Crystal & Space group & System & Method & r2SCAN E_ads(NH3, molecular) [eV] \\
\hline
Eu2Zn2As3 & C2/m & (10-1) surface & r²SCAN & -0.83 \\
CoNi2 & Immm & (110) surface & r²SCAN & -0.87 \\
BaSrAs3(101) surface & No. 52 & - & r²SCAN & -0.75 \\
Sc2SbTe(10-10) surface & No. 194 & - & r²SCAN & -1.18 \\
Ba9In4(001) surface & No. 87 & - & r²SCAN & -0.58 \\
Y3InO(100) surface & No. 221 & - & r²SCAN & -0.89 \\
Bi4InSe7(0001) surface & No. 164 & - & r²SCAN & -0.07 \\
Nb3SiC(130) surface & No. 63 & - & r²SCAN & -1.07 \\
Y5NiS4(101) surface & No. 12 & - & r²SCAN & -0.97 \\
Ho3P2Se(10-12) surface & No. 164 & - & r²SCAN & -1.06 \\
MgCoGa2(010) surface & No. 63 & - & r²SCAN & -1.06 \\
Hf2Cu2Ga3(112) surface & No. 63 & - & r²SCAN & -1.46 \\
YScZn(010) surface & No. 62 & - & r²SCAN & -1.01 \\
NaGdGa4(0001) surface & No. 187 & - & r²SCAN & -0.39 \\
Ho5ZnIn4(110) surface & No. 123 & - & r²SCAN & -1.13 \\
Sr7Sn3O2(010) surface & No. 65 & - & r²SCAN & -0.71 \\
TlDy6S4(131) surface & No. 12 & - & r²SCAN & -0.97 \\
NaCl-type lanthanum monoxide(100) surface & - & - & r²SCAN & -0.71 \\
CuMnZrS4(011) surface & No. 74 & - & r²SCAN & -1.32 \\
SrCu3Ga2(110) surface & No. 63 & - & r²SCAN & -0.80 \\
Hf4NbN4(001) surface & No. 87 & - & r²SCAN & -0.99 \\
lutetium disilicide(110) surface & No. 139 & - & r²SCAN & -1.13 \\
stannite Cu2ZnSiTe4(102) surface & No. 121 & - & r²SCAN & -1.44 \\
Ti4C3N(100) surface & No. 221 & - & r²SCAN & -0.69 \\